* zinc-blende GeSi (space group F-43m), interstitial boron, ordered host, 1×10²⁰ defects per cm³ in charge state +1, excluding free-carrier scattering: HSE06 (partly with r²SCAN force constants) + T-matrix and Boltzmann transport (remark: the same calculation in r2SCAN missed its lab check on dopants that give free carriers; from a small supercell, whose images affect the defect strongly; the real, disordered material conducts heat much less well) mean phonon-defect scattering rate (0.5 THz) 0.0014 ns⁻¹, mean phonon-defect scattering rate (1 THz) 0.031 ns⁻¹, mean phonon-defect scattering rate (1.5 THz) 0.24 ns⁻¹, mean phonon-defect scattering rate (2 THz) 1.4 ns⁻¹, mean phonon-defect scattering rate (3 THz) 36 ns⁻¹, mean phonon-defect scattering rate (4 THz) 91 ns⁻¹
* 4H-SiC (space group P63mc), Mn on Si's site, 4H polytype, quasi-cubic (k) Si site, charge +1, 2 unpaired electrons, no free-carrier scattering, 1e20 defects/cm³: PBEsol (partly with r²SCAN force constants) + T-matrix and Boltzmann transport (remark: the same calculation in r2SCAN missed its lab check on dopants that give free carriers; the defect's scattering is probably a little low; leaves out scattering by the defect's spin or reorientation; from a small supercell, whose images affect the defect strongly) mean phonon-defect scattering rate (2 THz) 0.20 ns⁻¹, mean phonon-defect scattering rate (3 THz) 1.2 ns⁻¹, mean phonon-defect scattering rate (4 THz) 5.1 ns⁻¹, mean phonon-defect scattering rate (6 THz) 170 ns⁻¹, mean phonon-defect scattering rate (8 THz) 98 ns⁻¹, mean phonon-defect scattering rate (12 THz) 75 ns⁻¹
* zinc-blende InP (space group F-43m), interstitial O, neutral, 1e20 defects/cm³: HSE06 (partly with r²SCAN force constants) + T-matrix and Boltzmann transport (remark: the same calculation in r2SCAN missed its lab check; rough, as an atom is too loosely held to be harmonic) mean phonon-defect scattering rate (0.5 THz) 0.043 ns⁻¹, mean phonon-defect scattering rate (1 THz) 74 ns⁻¹, mean phonon-defect scattering rate (1.5 THz) 26 ns⁻¹, mean phonon-defect scattering rate (2 THz) 47 ns⁻¹, mean phonon-defect scattering rate (3 THz) 40 ns⁻¹
* zinc-blende InAs (space group F-43m), Mg on In's site, charge -1, no free-carrier scattering, 1e20 defects/cm³: r²SCAN + T-matrix and Boltzmann transport (remark: this method missed its lab check on dopants that give free carriers; the defect's scattering is probably a little low; the change in the bonds probably reaches beyond the atoms calculated; the host's gap nearly or wholly closes in this functional) mean phonon-defect scattering rate (0.5 THz) 0.064 ns⁻¹, mean phonon-defect scattering rate (1 THz) 1.6 ns⁻¹, mean phonon-defect scattering rate (1.5 THz) 17 ns⁻¹, mean phonon-defect scattering rate (2 THz) 49 ns⁻¹
* diamond (C), substitutional antimony impurity, charge 0, 1 unpaired e⁻, defect conc. 1E20/cm³: r²SCAN + T-matrix and Boltzmann transport (remark: this method missed its lab check; leaves out scattering by the defect's spin or reorientation; rough, as its electronic state depends on the k-points; the force constants are rough; sensitive to a small gap between the defect's levels) mean phonon-defect scattering rate (4 THz) 15 ns⁻¹, mean phonon-defect scattering rate (6 THz) 870 ns⁻¹, mean phonon-defect scattering rate (8 THz) 150 ns⁻¹, mean phonon-defect scattering rate (12 THz) 85 ns⁻¹, mean phonon-defect scattering rate (16 THz) 160 ns⁻¹, mean phonon-defect scattering rate (24 THz) 140 ns⁻¹
* beta-Ga2O3 (space group C2/m), Y on Ga's site, octahedral Ga site, neutral, 1e20 defects/cm³: r²SCAN + T-matrix and Boltzmann transport (remark: this method missed its lab check) mean phonon-defect scattering rate (1.5 THz) 2.5 ns⁻¹, mean phonon-defect scattering rate (2 THz) 20 ns⁻¹, mean phonon-defect scattering rate (3 THz) 70 ns⁻¹, mean phonon-defect scattering rate (4 THz) 67 ns⁻¹, mean phonon-defect scattering rate (6 THz) 48 ns⁻¹
* hexagonal GaN, antimony atom occupying a gallium lattice site, q = +2, n_def = 1 × 10²⁰ cm⁻³, no scattering by free carriers: r²SCAN + T-matrix and Boltzmann transport (remark: this method missed its lab check on dopants that give free carriers; the defect's scattering is probably a little low) mean phonon-defect scattering rate (1 THz) 0.035 ns⁻¹, mean phonon-defect scattering rate (1.5 THz) 0.21 ns⁻¹, mean phonon-defect scattering rate (2 THz) 0.76 ns⁻¹, mean phonon-defect scattering rate (3 THz) 6.5 ns⁻¹, mean phonon-defect scattering rate (4 THz) 53 ns⁻¹, mean phonon-defect scattering rate (6 THz) 36 ns⁻¹
* ZnInGaO4 (space group R3m), tin atom occupying a zinc lattice site, ordered host, 1×10²⁰ defects per cm³ in charge state +2, excluding free-carrier scattering: PBEsol (partly with r²SCAN force constants) + T-matrix and Boltzmann transport (remark: the same calculation in r2SCAN missed its lab check on dopants that give free carriers; the defect's scattering is probably a little low; the real, disordered material conducts heat much less well) mean phonon-defect scattering rate (0.5 THz) 0.017 ns⁻¹, mean phonon-defect scattering rate (1 THz) 0.28 ns⁻¹, mean phonon-defect scattering rate (1.5 THz) 1.7 ns⁻¹, mean phonon-defect scattering rate (2 THz) 10 ns⁻¹, mean phonon-defect scattering rate (3 THz) 47 ns⁻¹, mean phonon-defect scattering rate (4 THz) 37 ns⁻¹